First-principles data

| Formula | Symmetry | Case | Theory | Remark | Result |
|---|---|---|---|---|---|
| gas-phase reaction MoO2Br2 → MoO2Br + Br | - | - | ωB97M-V//PBE0-D3(BJ) | not checked against measurements | heat of reaction, ΔH, at 298 K 329.2 kJ/mol |
| Te(tBu)2 adsorbed on α-cristobalite SiO2(101) with 4.9 single silanols per nm² | - | intact molecule, surface coverage 0.61 nm^-2 | RPBE-D3//r2SCAN+rVV10 | the same calculation in r2SCAN+rVV10 missed its lab check | energy of adsorption, negative when adsorption is favorable -0.78 eV |
| diamond cubic Si | Fd-3m | Sb on Si's site next to interstitial Cl, charge 0, C1 symmetry, atom: the defect's Cl, with 1 Si and 1 Sb as neighbours | DFT (r2SCAN) | may depend on the cell's size and k-points | Einstein frequency along the stiffest axis (all other atoms fixed) 391 cm^-1; middle principal Einstein frequency of the atom with the rest of the lattice held fixed 152 cm^-1; lowest vibrational wavenumber from the single-atom partial Hessian (all other atoms frozen) 63 cm^-1 |
| a-InGaZnO₄ at a low density of 5.24 g/cm³ | - | 24 Zn atoms, pristine, quenched model 2 | LAK on r2SCAN geometries | such values missed their lab check; a learned potential made the glass | average absolute nuclear quadrupole coupling constant C_Q of ⁶⁷Zn across all sites 25.2 MHz; average magnitude of C_Q(⁶⁷Zn) for the 17 Zn atoms bonded to 4 O 26.4 MHz; average magnitude of C_Q(⁶⁷Zn) for the 7 Zn atoms bonded to 5 O 22.5 MHz |
| monoclinic HfO₂ | P2₁/c | Niᵢ defect, spin-1/2 center with charge +3 and roughly C1 symmetry | hybrid DFT (HSE06) | - | total net spin on hafnium atoms 0.00 electrons; total net spin on nickel atoms 0.96 electrons; total net spin on oxygen atoms 0.04 electrons |
| the reaction Mo(N(CH3)2)4* → Mo(CH3NCH2)(N(CH3)2)3* + H* on Mo(110) precovered with 1.7 N(CH3)2 per nm² | - | 1.75 nm² cell | harmonic transition-state theory on RPBE//rev-vdW-DF2 | may be too fast, as any rise to the separated fragments isn't counted; the reactant is unbound in this method, so this means little | log10 k_fwd (s⁻¹) at 200 °C 8.9; log10 k_fwd (s⁻¹) at 300 °C 9.6; log10 k_fwd (s⁻¹) at 400 °C 10.0 |
| Ge (Fd-3m) with P on 1.85% of the Ge sites (8.1×10²⁰ cm⁻³) | - | periodic array of neutral dopants, at the undoped r2SCAN lattice, no spin-orbit coupling, conduction band edge taken at L | LAK on r2SCAN geometries | not checked against measurements | free-electron count per dopant 1 |
| clean ruthenium (0001) surface | - | reaction NiCp2 → Ni(C5H5)* + C5H5* (NiCp2 = bis(cyclopentadienyl)nickel), surface cell area 1.01 nm² | r2SCAN+rVV10 | crowded by its periodic images | smallest of the 5 scissile nickel–carbon bond distances at the transition state 2.76 angstrom; longest nickel–carbon distance in the transition state among the 5 such bonds broken in the reaction 5.06 angstrom; TS imaginary frequency (lower bound) 71 cm^-1 |
| wurtzite Al0.67Sc0.33N with O on 6.25% of the anion sites and compensating vacancies on 2.08% of the cation sites | - | stress-free, one quasi-random Al31Sc16N45O3 cell, single domain | DFT (LDA) | not checked against measurements | piezoelectric tensor element e33 2.67 C m⁻²; piezoelectric tensor element e31 -0.73 C m⁻²; piezoelectric tensor element e15 -0.26 C m⁻²; effective thin-film piezoelectric coefficient e31,f -2.64 C m⁻² |
| (O₂)_i in amorphous In–Ga–Zn–O (In:Ga:Zn = 3:2:1) | - | charge -1, as a superoxide ion, with O bonded to Ga at 2.07 Å, In at 2.37 Å, and O bonded to In at 2.53 Å | DFT (r2SCAN) | a learned potential made the glass | bond distance R_O–O 1.326 angstrom; harmonic wavenumber of the highest localised defect vibration (host immobilised) 1152 cm^-1; mean q_Bader of that O -0.40 e |
| amorphous In-Ga-Zn oxide (In:Ga:Zn = 1:1:2) | - | O atom (neighbours Ga at 1.82 Å (which has 4 O), Ga at 1.82 Å (4 O), In at 2.21 Å (6 O); 2.55 Å from the defect) at an O vacancy holding one H (charge +1; as H on metal; the missing O was bonded to 1 Ga and 2 Zn; nearest metals Zn at 1.7 Å, Zn at 1.8 Å, Ga at 2.6 Å, Zn at 3.1 Å and Ga at 3.2 Å) | LAK ΔSCF on r2SCAN geometries | not checked against measurements; a learned potential made the glass; without the cell's charged background, about 0.2 eV higher per unit of positive charge | EB(O 1s) − ⟨EB(O 1s, defect-free film)⟩ 0.27 eV |
| gaseous AlH(OMe) | - | name: hydrido(methoxo)aluminium | ωB97M-V//ωB97X-D3(BJ) | not checked against measurements | vertical IE 7.60 eV; adiabatic ionization energy 6.71 eV; EA_v 0.81 eV; electron affinity (adiabatic) 1.21 eV; VDE (anion) 1.51 eV |
| polar Pca2₁ HfO₂ containing Mg on 3.12% of cation sites together with compensating O-site vacancies on 1.56% of O sites | - | uniform switching through the tetragonal structure, (111) film, ε_biax = 0%, one quasirandom Hf₃₁MgO₆₃ cell | DFT (r2SCAN) | the same calculation in r2SCAN+rVV10 missed its lab check; the tetragonal structure is distorted; real films switch at far lower fields | ideal coercive field from the steepest point of the switching energy profile, forward 17.4 MV/cm; backward-switching intrinsic Ec, from the steepest gradient of the energy–polarization path 14.8 MV/cm |
| amorphous Ga-Zn-O with Ga:Zn = 1:1 | - | Ga atom (neighbours O at 1.80, 1.83, 1.91 and 1.96 Å; nearest metal Zn at 2.83 Å; 3.11 Å from the defect) at an O vacancy (charge +1; the missing O was bonded to 1 Ga and 3 Zn; nearest metals Zn at 1.6 Å, Zn at 1.7 Å, Zn at 2.4 Å, Ga at 3.1 Å and Ga at 3.3 Å) | LAK on r2SCAN geometries | a learned potential made the glass; this form is never the stable one in HSE06 | s-orbital spin population in the atom's PAW sphere 0.002 electrons; p component of the local spin magnetization in the PAW sphere 0.000 electrons; spin-up minus spin-down d occupation in the atom's PAW sphere 0.000 electrons |
| amorphous Si₃N₄ with surface densities of 4.3 NH₂ and 4.3 NH per nm² | - | reaction N-H* + RuCpEt(CO)2 → N-RuEt(CO)2* + CpH (RuCpEt(CO)2 = dicarbonyl(cyclopentadienyl)(ethyl)ruthenium), surface cell area 1.16 nm² | rev-vdW-DF2//r2SCAN+rVV10 | not checked against measurements; its edge-sharing tetrahedra may be unusually reactive; one patch of a glass that a learned potential made; the slab has a lower form | reaction energy from the separated reactants to the adsorbed products 0.48 eV; ΔEr for non-interacting reactants going to non-interacting products 1.07 eV; desorption energy E_des of the gas-phase product 0.59 eV |
| SiH3 adsorbed on bare cubic TaN(100), distorted | - | coverage 0.65 per nm², intact | r2SCAN+rVV10 | the thin slab distorts; the surface is metastable, as it has a lower form; at best metastable, as a reacted form is lower in r2SCAN+rVV10 | net Bader charge of the adsorbate -0.46 e; change in work function on adsorption (ΔΦ) 0.24 eV; adsorbate magnetic moment, Hirshfeld spin analysis, magnitude 0.00 μ_B |
| Ge-site-doped SiGe (F-43m) with 8.7×10²⁰ B atoms per cm³ (3.7% of that sublattice) | - | neutral dopants arranged periodically in an ordered alloy, cell fixed to the undoped r2SCAN cell | DFT (r2SCAN) | not checked against measurements | mean linear eigenstrain of the cell -0.605 %; dopant lattice expansion coefficient β = (Δa/a)/N -6.97 Å^3; computed strain-induced band-gap shift (dopant lattice strain only) -0.028 eV |
| bixbyite In₂O₃ | - | C_O defect, charge state +4, C relaxed off-center, resembling an interstitial–vacancy pair | hybrid DFT (HSE06) | rough, as an atom is too loosely held to be harmonic | k_stretch(C–In) for the 5th closest In to C among those adjacent to it or to its initial site 0.2 eV/Å² |
| the gas-phase ion-pair formation e⁻ + Rh(PF3) → Rh⁺ + PF3⁻ + e⁻ | - | - | r2SCAN-D4//ωB97X-D3(BJ) | not checked against measurements; an atom's spin-orbit lowering may be too small | thermodynamic energy threshold E_thr at 0 K 10.20 eV |
| zincblende InAs | F-43m | Clᵢ defect | r2SCAN+rVV10 with HSE06 band edges | a lower state may be missing; this method missed its lab check | highest stable defect charge state 1 e; lowest stable charge state q 0.00 e |
| polar o-phase (Pca21) ZrO₂ (111) film with 8 layers of metal ions and vacuum on both sides | - | polar axis ∥ c, H₂O adsorbed on both sides (4 per side per 46 Å² cell), the positive side losing 1 H⁺ per cell to the negative side | one-shot HSE06 on r2SCAN+rVV10 orbitals and geometries | this method missed its lab check; some molecules are loosely bound and turn easily; sensitive to the arrangement of H; the k-mesh can miss a band edge | bulk-referenced IP on the positive side of the polarization 7.05 eV; bulk-referenced IP on the negative side of the polarization 6.08 eV |
| the gas-phase dissociative ionization e⁻ + Mo(NtBu)2Me → Mo(NtBu)2⁺ + CH3 + 2 e⁻ | - | - | r2SCAN-D4//ωB97X-D3(BJ) | not checked against measurements | thermodynamic energy threshold E_thr at 0 K 8.94 eV |
| reaction Al(EtCp)Cl2* → AlCl2* + (EtCp)* on Al/Ni-terminated NiAl(110) | - | - | rev-vdW-DF2 | the saddle has no imaginary mode on a rigid slab | aluminum-carbon distance in the activated complex (bond being broken) 3.02 angstrom; net adsorbate charge at the transition state from Bader analysis -0.24 e; change in forward activation energy on including zero-point energy -0.03 eV |
| dissociative attachment process e + SbOBr → Br + SbO⁻ in the gas phase | - | - | r2SCAN-D4//ωB97X-D3(BJ) | not checked against measurements | thermodynamic energy threshold E_thr at 0 K 1.33 eV |
| polar orthorhombic (Pca21) Hf0.5Zr0.5O2 with Ga on 6.25% of the cation sites and compensating vacancies on 1.56% of the O sites | - | (111) film at 0% biaxial strain, one quasi-random Hf15Zr15Ga2O63 cell | DFT (LDA) | not checked against measurements | cell length a 5.185 angstrom; b-axis length 4.987 angstrom; lattice parameter c 5.006 angstrom |
| a-In–Ga–Zn–O with cation ratio In:Ga:Zn = 4:2:3 | - | O atom (bonded to 3 In and 1 Zn; 3.78 Å from the defect) at interstitial H (charge +1; as a hydroxyl; nearest metals Zn at 2.5 Å, In at 2.6 Å, In at 2.9 Å, In at 3.1 Å and Ga at 3.2 Å) | DFT (r2SCAN) | such values missed their lab check; a learned potential made the glass | nuclear quadrupole coupling constant C_Q of ¹⁷O 2.55 MHz; electric field gradient asymmetry parameter 0.46 |
| clean (0001) surface of ruthenium in comparison with amorphous HfO₂ bearing 6.7 OH per square nanometer | - | initial uptake of HfCl4 after the inhibitor benzaldehyde (100 Pa; a full layer wherever it stays), precursor pressure of 10 Pa | transition-state theory on r2SCAN+rVV10 (no better than guessing on published processes) | this method missed its lab check on sticking probabilities; first steps on ideal surfaces, not a film's selectivity; one patch of a glass that a learned potential made; the limits are for a further step that takes 1 s or no time; this approach missed its lab check on selectivity; uptake on HfO2 may be too high; uptake on Ru(0001) may be too high | minimum log10 ratio of the uptake rate on Ru(0001) to that on HfO₂ at 150 °C -2.8; minimum log10 ratio of the uptake rate on Ru(0001) to that on HfO₂ at 250 °C -4.7; minimum log10 ratio of the uptake rate on Ru(0001) to that on HfO₂ at 350 °C -6.7; upper limit of log10 of the uptake rate on Ru(0001) over that on HfO₂ at 150 °C 0.0; upper limit of log10 of the uptake rate on Ru(0001) over that on HfO₂ at 250 °C -3.1; upper limit of log10 of the uptake rate on Ru(0001) over that on HfO₂ at 350 °C -3.3 |
| gas-phase reaction SnH3Cl → SnH2 + HCl | - | - | ωB97M-V//PBE0-D3(BJ) | not checked against measurements | one-step enthalpic barrier at 298 K 206.8 kJ/mol; Gibbs activation energy of the one-step reaction at 298 K and 1 bar 203 kJ/mol; Gibbs activation energy of the one-step reaction at 500 K and 1 bar 200 kJ/mol; Gibbs activation energy of the one-step reaction at 700 K and 1 bar 198 kJ/mol |
| tBuOH adsorbed on Ir(111), with a quarter layer of O in fcc hollows (2×2) | - | intact molecule, surface coverage 0.98 nm^-2 | r2SCAN+rVV10 | - | net Bader charge of the adsorbate 0.13 e; change in work function on adsorption (ΔΦ) -1.14 eV |
| intergranular diffusion of O along the Σ9 (114)[1-10] symmetric tilt boundary in fcc Rh | - | - | DFT (PBEsol) | the same calculation in r2SCAN missed its lab check | relative energy of substitutional O, referenced to the most stable O state there 0.87 eV; energy difference between interstitial O and the most stable state of O there 0.00 eV |
| the gas-phase dissociation PtBr2 → PtBr + Br | - | - | PBE0-D3(BJ)//ωB97X-D3(BJ) | not checked against measurements | energy required to break the bond at T = 0 K 3.19 eV |
| gaseous Ta(SH)⁺ | - | quartet, cation of: (sulfanyl)tantalum | ωB97X-D3(BJ) | - | zero-point energy 0.223 eV |